First-principles data

We ran RPBE//r²SCAN+rVV10 on the etch step (*O)3SiF + COF2(g) → (*O)2SiF2 + *OCOF (COF2 breaking the Si-O back bond) on α-cristobalite SiO2(101) with a surface fluorine density of 4.9 nm⁻² (1.63 nm² cell) (remark: not checked against measurements) and found that its initial-state adsorption energy Ead (negative for binding) is 0.12 eV, its reaction energy from separated reactants to product is 1.12 eV and its net energy change from non-interacting reactants to product at the preferred site among those tested is 1.06 eV.
When the reaction GeH2(g) + H* → GeH3* (insertion in a surface bond) at a surface Si atom on Si(110) surface with H termination (1.25 nm² cell) is calculated with ωB97M-V//r²SCAN+rVV10 (remark: not checked against measurements), the pre-reaction adsorption energy, negative when bound is -0.67 eV and the reaction energy relative to the separated reactants is -1.94 eV.